{"formula": "TiV2NbO8", "sg": "Pm", "case": "sheared by +4.5% between the [010] and [100] axes", "xc": "DFT (PBE)", "D(E) averaged from about 0.4 eV below to about 0.4 eV above EF [states/eV per atom]": 0.307, "spin polarisation of the electronic states near the Fermi level [%]": 60.25, "maximum site-projected spin moment [μB]": 1.297, "strain energy Es [meV atom⁻¹]": 2.256, "shear stress component [GPa]": 0.985}
{"formula": "ordered W0.25Mo0.75Se2", "sg": "Pm", "xc": "r²SCAN+D3(BJ)", "D(E) averaged from about 0.4 eV below to about 0.4 eV above EF [states/eV per atom]": 0.240}
{"formula": "NbSiC2", "sg": "P3m1", "case": "+1% [11-20] uniaxial strain", "xc": "DFT (PBEsol)", "D(E) averaged from about 0.4 eV below to about 0.4 eV above EF [states/eV per atom]": 0.243, "strain energy Es [meV atom⁻¹]": 0.930, "uniaxial stress (+ tensile, − compressive) [GPa]": 2.760}
{"formula": "NbO2", "sg": "C2/m", "xc": "DFT (PBEsol)", "remark": "doubtful: the average over energy may be far from the value at the Fermi level itself, and can even change the other way", "D(E) averaged from about 0.4 eV below to about 0.4 eV above EF [states/eV per atom]": 0.310}
{"formula": "Sr2Cu3O4Br2", "sg": "I4/mmm", "case": "+1% uniaxial strain along [001]", "xc": "r2SCAN meta-GGA", "D(E) averaged from about 0.4 eV below to about 0.4 eV above EF [states/eV per atom]": 0.177, "spin polarisation of the electronic states near the Fermi level [%]": 15.22, "maximum site-projected spin moment [μB]": 0.623}
{"formula": "HfTiTaN3", "sg": "P-3m1", "case": "+1.5% biaxial strain in the (0001) plane", "xc": "DFT (PBE)", "D(E) averaged from about 0.4 eV below to about 0.4 eV above EF [states/eV per atom]": 0.386}
{"formula": "Mn5Si3", "sg": "P6_3/mcm", "case": "+1% [11-20] uniaxial strain", "xc": "RPBE", "D(E) averaged from about 0.4 eV below to about 0.4 eV above EF [states/eV per atom]": 1.153}
{"formula": "ordered Sr0.25Ca0.75Si2", "sg": "C222", "case": "-3.6% [010] uniaxial strain", "xc": "PBE+SOC", "D(E) averaged from about 0.4 eV below to about 0.4 eV above EF [states/eV per atom]": 0.299}
{"formula": "Ta9Co2S6", "sg": "P-62m", "xc": "DFT (PBEsol)", "D(E) averaged from about 0.4 eV below to about 0.4 eV above EF [states/eV per atom]": 0.515}
{"formula": "V2STe2", "sg": "P-6m2", "case": "spin polarisation off", "xc": "TPSS", "D(E) averaged from about 0.4 eV below to about 0.4 eV above EF [states/eV per atom]": 1.029}
{"formula": "HfZr4NbN6", "sg": "Cm", "xc": "LAK", "D(E) averaged from about 0.4 eV below to about 0.4 eV above EF [states/eV per atom]": 0.340}
{"formula": "BiPd", "sg": "Cmc21", "case": "+1% biaxial strain in the (001) plane", "xc": "WC", "D(E) averaged from about 0.4 eV below to about 0.4 eV above EF [states/eV per atom]": 0.475}